Calculated properties

## Mg$_3$HgTe$_3$Se (R3m)
mBEEF results
hole mass (harmonic mean over directions): 0.362 m_e
energy of mixing from Mg3HgTe4 and Mg3HgSe4 in the P-43m structure: 7.125 meV/atom

## Co$_6$Pd (I4/mmm), (100) surface plane, slab thickness = 3.8 Å
MEAM (force field) results
surface energy: 2.23 J/m2

## Ga$_3$AlP$_2$As$_2$ (Amm2)
HSE06 results
theoretical widest gap near the Fermi level: 1.901 eV
theoretical gap between filled and empty levels: 1.901 eV

## Rb$_2$KTaNb$_2$O$_9$ (P3m1)
LDA results
electron effective mass: 0.49 m_e

## 1T-tantalum disulphide, I$_\text{S}$, x_I = 5.56%
r²SCAN+rVV10 results
lattice constant a: 3.373 Å
lattice constant c: 6.222 Å
mean distance from the doped site to its 3 nearest neighbours: 2.759 Å
change in volume per atom: 5.007 %

## Ta$_3$Nb$_3$AsP$_5$ (P1), Hf$_\text{Ta}$ (next to 4 As and 2 P), 1 of 12 replaced
HSE06 results
theoretical gap between filled and empty levels: 0.000 eV

## Pd$_3$NiGa$_4$ (R3), Zn$_\text{Ga}$ (next to 6 Ga, 1 Ni and 6 Pd), x_Zn = 25%
PBEsol results
density of states within about 0.4 eV of the Fermi level: 0.425 states/eV per atom

## Mo3Al2C (P4132), Cr substituting for Mo, 1 in 12
r²SCAN results
density of states within about 0.4 eV of the Fermi level: 0.573 states/eV per atom
spin polarisation near the Fermi level: 6.83 %
net spin moment of the cell: 2.423 μB
largest spin moment on one atom: 2.381 μB

## Sc9Al3O2 (P-3m1), Sn substituting for Al (site 1 of 2), 1 in 6
LDA results
density of states within about 0.4 eV of the Fermi level: 0.874 states/eV per atom

## CoMnS3 (P21/m), (010) surface, 9.8 Å film
WC results
remark: doubtful: it includes the strain energy of another functional's geometry
surface energy: 0.90 J/m2

## Ta$_2$PdS$_6$ (C2/m), C$_\text{S}$ (site 3 of 3), 1 of 18 replaced
PET-OMat-S (machine-learned potential) results
remark: doubtful: it includes the strain energy of another functional's geometry
substitution energy: 3.75 eV

## Ca$_3$Hg$_2$AsP$_3$ (Cm)
r²SCAN results
density: 5.595 g/cm³
mean distance to the nearest neighbour: 2.665 Å
lattice constant a: 15.50 Å
lattice constant b: 4.289 Å
lattice constant c: 6.682 Å
β of the conventional cell: 112.9 °

## Rb2PdCl3I (Amm2)
HSE06 results
lattice constant a: 4.516 Å
lattice constant b: 11.25 Å
lattice constant c: 10.01 Å
density: 3.332 g/cm³
mean distance to the nearest neighbour: 2.673 Å
mean distance from Cl to its nearest neighbour: 2.329 Å

## Ca$_4$Mg$_3$ (R-3), (11-20) surface plane, slab thickness = 14.9 Å
r²SCAN results
surface energy: 0.63 J/m2

## Zn3SbI3 (Pm), As substituting for Sb, 1 in 4
vdW-DF-cx results
theoretical widest gap near the Fermi level: 1.425 eV
theoretical gap between filled and empty levels: 1.425 eV

## trigonal CsFeMo2O8 (P-3)
evGW@r²SCAN results
remark: not the ground state
theoretical widest gap near the Fermi level: 6.000 eV
theoretical gap between filled and empty levels: 6.000 eV

## InBr$_2$ (indium(II) bromide) (Pnna), (001) surface plane, slab thickness = 5.2 Å
HSE06 results
surface energy: 0.02 J/m2

## pyrite palladium diselenide, (010) surface plane, slab thickness = 12.0 Å
PBEsol results
surface energy: 0.36 J/m2

## Na$_2$PtSe$_2$ (Cmc2$_1$), (100) surface plane, slab thickness = 7.4 Å
r²SCAN+rVV10 results
theoretical band gap: 0.86 eV

## BaIrO$_3$ (barium iridium trioxide) (C2/c)
SOGGA results
remark: doubtful: it includes the strain energy of another functional's geometry
formation energy: -1.64 eV/atom

## FeCoSi (P-62m), (10-10) surface plane, slab thickness = 15.2 Å
r²SCAN results
surface energy: 2.57 J/m2

## Mn$_2$SnF$_6$ (P-31m), Va$_\text{F}$[0], simulation box of 27 atoms
DD-PBE0 results
theoretical gap between filled and empty levels: 2.734 eV
net spin moment of the cell: 29 μB
largest spin moment on one atom: 4.657 μB

## In$_2$AlGa$_2$As$_4$Bi (C222$_1$)
r²SCAN results
formation energy: -0.32 eV/atom

## Ca$_2$IrSn$_8$ (P4/mmm), Va$_\text{Sn}$[0] (site 1 of 3), 33-atom cell, chemical potentials of the pure elements
HSE06 results
remark: doubtful: it includes the strain energy of another functional's geometry
formation energy: 0.70 eV

## 1T-niobium(IV) selenide (P-3m1)
optB86b-vdW results
density of states within about 0.4 eV of the Fermi level: 0.552 states/eV per atom

## CaMg$_2$S$_3$ (P-3m1), (10-10) surface plane, slab thickness = 9.8 Å
HSE06 results
surface energy: 1.31 J/m2

## Ba$_2$Sr$_2$Pd$_2$Au (R3m)
MS-PBEl results
theoretical band gap: 0.00 eV

## CuMn2S4 (Fd-3m), N substituting for S, 12.5% N
PBEsol results
lattice constant a: 9.370 Å
mean distance from the doped site to its 4 nearest neighbours: 1.952 Å
change in volume per atom: -5.247 %

## HfCuZn (P-62m), (10-10) surface, 11.7 Å film
PBEsol results
work function: 3.97 eV

## CrAl (Pnma)
LDA results
largest spin moment on one atom: 0.000 μB

## Fe$_5$Co$_4$ (I4/mmm)
PBEsol results
lattice constant a: 8.409 Å
lattice constant c: 2.793 Å
density: 8.659 g/cm³
mean distance to the nearest neighbour: 2.416 Å
shortest distance between two atoms: 2.412 Å

## Au$_8$Ag$_3$In$_2$ (Cmmm)
SevenNet-0 (machine-learned potential) results
bulk modulus: 83 GPa